First-principles data

Calculations on PrRh2Si2 in I4/mmm with DFT (r2SCAN) yield a magnetic moment per atom of 0.48 μB per atom.
Calculations on cubic BaPbFeNbO$_6$ in F$\bar{4}$3m with SCAN yield a magnetic moment per atom of 0.50 μB per atom.
With r2SCAN+rVV10, we obtain for the (001) facet of monoclinic KFeCl$_4$ (potassium tetrachloroferrate(III)) in P2$_1$/c (film 14.6 angstroms in thickness) a magnetic moment per atom of 0.83 μB per atom.
With LDA (VWN), we obtain for rhombohedral Fe$_4$CoAl$_2$ in R$\bar{3}$m a magnetic moment per atom of 1.02 μB per atom.
Calculations on the (100) tetragonal CoPt$_4$Ni$_4$ surface in I4/mmm (film 11.9 angstroms in thickness) with HISS yield a magnetic moment per atom of 0.85 μB per atom.
With PBEsol+SOC, we obtain for the (0001) facet of rhombohedral EuOF (europium oxyfluoride) in R$\bar{3}$m (film 6.4 angstroms in thickness) a magnetic moment per atom of 1.99 μB per atom.
With DFT-PBEsol, we obtain for the (101) surface of FeCo3Ga2 in P4/mmm (5.4 Å film) a magnetic moment per atom of 0.89 μB per atom.
With hybrid DFT (HSE06), we obtain for the (11$\bar{2}$0) facet of rhombohedral Cr$_2$AlC (chromium aluminum carbide) in R$\bar{3}$m (film 4.2 angstroms in thickness) a magnetic moment per atom of 1.43 μB per atom.
With DFT-PBEsol, we obtain for triclinic MoW$_2$FeS$_4$ in P$\bar{1}$ a magnetic moment per atom of 0.42 μB per atom.
With DFT (r2SCAN), we obtain for the (110) cubic TiRuFeAl surface in F$\bar{4}$3m (film 4.2 angstroms in thickness) (remark: doubtful) a magnetic moment per atom of 0.44 μB per atom.
Calculations on the (110) orthorhombic CoVO$_4$ surface in Cmcm (film 13.5 angstroms in thickness) with MS-PBEl yield a magnetic moment per atom of 0.11 μB per atom.
Calculations on the (001) monoclinic V$_2$MnPd$_8$ surface in C2/m (film 11.7 angstroms in thickness) with r2SCAN+rVV10 yield a magnetic moment per atom of 0.79 μB per atom.
Calculations on the (001) orthorhombic EuIrSn$_2$ surface in Cmcm (film 11.2 angstroms in thickness) with DFT-PBEsol yield a magnetic moment per atom of 1.72 μB per atom.
Calculations on Sc3CoIn2 in P4/mmm with r2SCAN+rVV10 yield a magnetic moment per atom of 0.11 μB per atom.
Calculations on HfFeGe in I4/mmm with DFT-PBEsol yield a magnetic moment per atom of 0.52 μB per atom.
Calculations on a two-dimensional (2D) nanosheet of monoclinic CrAlSe$_3$ in P2$_1$/m (thickness 1 layer) with DFT (LDA) yield a magnetic moment per atom of 0.60 μB per atom.